Calculated properties

Crystal & Symmetry & Case & Method & Remark & Result \\
\hline
KBe2BO3F2 & R-3c, rhombohedral & sheared by +6.75% between the [11-20] and [0001] axes & PBEsol & - & energy relative to the unstrained cell 3.291 meV/atom; shear stress 1.301 GPa \\
MgZrNi2 & P42/mmc, tetragonal & - & vdW-DF2 & - & calculated band gap 0.0 eV \\
Rb2CsNbO4 & Ama2, orthorhombic & - & LDA & doubtful: it includes the strain energy of another functional's geometry & energy of formation -2.5 eV/atom \\
Cs2MgCoAg2S4 & C222, orthorhombic & - & SevenNet-0+D3(BJ) (machine-learned potential) & - & volume 25 Å³/atom \\
Cd4ZnS5 & I-4m2, tetragonal & ε_biax = -0.8% in the (001) plane & r²SCAN & - & strain normal to the (001) plane 1.106 % \\
TaFeGa5 & P4/mmm, tetragonal & ε_biax = -0.75% in the (001) plane & PBEsol & - & reflectance at 589 nm 52.09 %; refractive index at 589 nm 3.290; extinction coefficient at 589 nm 3.010; refractive index at 193 nm 1.317; extinction coefficient at 193 nm 3.116 \\
In4SiC4 & P63mc, hexagonal & - & r²SCAN & - & volume 16 Å³/atom \\
Xe & Im-3m, cubic & sheared by +2.4% between the [001] and [110] axes & HSE06+D3 & doubtful: two programs disagree under rVV10 & shortest distance from Xe to its first shell of neighbours 4.508 Å; longest distance from Xe to its first shell of neighbours 4.612 Å \\
Fe3PtNi12 & P4/mmm, tetragonal & - & HSE06 & - & energy of formation -0.2 eV/atom \\
Cr5B3 & I4/mcm, tetragonal & ε_biax = -0.75% in the (001) plane & r2SCAN+rVV10 & - & density of states within about 0.4 eV of the Fermi level 0.754 states/eV per atom \\
Mg4Pd6SnPb & C2/m, monoclinic & - & HISS & - & volume 17 Å³/atom \\
Zr2SnSe6 & P-31m, trigonal & - & PET-OMat-S+D3(BJ) (machine-learned potential) & - & elastic constant C44 14.41 GPa; Poisson's ratio (Hill average) 0.261 \\
C16H24B2P2 & P-1, triclinic & at 1 GPa & rVV10 & - & mean electron mass 2.38 m_e \\
Sr2Zn4GeSi3 & P-4m2, tetragonal & ε_biax = +1% in the (001) plane & WC & - & volume 19 Å³/atom \\
BeCu2SiTeSe3 & P1, triclinic & - & HSE06 & - & calculated band gap 1.9 eV \\
InGaAs2 & R-3m & - & BLYP & - & density of states within about 0.2 eV of the Fermi level 0.565 states/eV per atom; mean Fermi velocity 7.654 10⁵ m/s \\
InGaN2 & P-3m1, trigonal & - & r²SCAN & - & energy of formation -0.1 eV/atom \\
NaAgBaFeV2O8 & P3m1, trigonal & ε_biax = +2% in the (0001) plane & PET-OMAD-S (machine-learned potential) & - & energy relative to the unstrained cell 6.045 meV/atom; mean in-plane stress, positive in tension 3.747 GPa \\
C2N4O4Se3 & C2/c & - & HSE06+D3(BJ) & - & calculated band gap 1.9 eV \\
NiPd5Si3 & I-4m2, tetragonal & - & LDA & - & density of states within about 0.2 eV of the Fermi level 0.475 states/eV per atom \\
GdVO4 & P4/nbm, tetragonal & - & optB88-vdW+U+SOC & - & largest spin moment on one atom 6.795 μB; largest orbital moment on one atom, in size 0.008 μB \\
Ba2Pt2Pd2As3 & I-4m2, tetragonal & - & PET-MAD-S 1.6 (machine-learned potential) & - & shear modulus (Hill average) 34.84 GPa; Young's modulus (Hill average) 92.66 GPa; elastic constant C11 136.8 GPa; elastic constant C12 59.06 GPa; elastic constant C13 69.49 GPa; elastic constant C33 149.4 GPa \\
Li7Nb12O24 & P-1, triclinic & - & MACE-MPA-0 (machine-learned potential) & - & energy of formation -2.5 eV/atom \\
TiV3In2B2 & P3m1 & - & r²SCAN & - & volume 14 Å³/atom \\